Computed values

r2SCAN meta-GGA gives WGeSi (space group I4mm) (under -1% of biaxial strain in the (001) plane) a mean density of states in a window of roughly ±0.4 eV centred on EF of 0.175 states/eV per atom.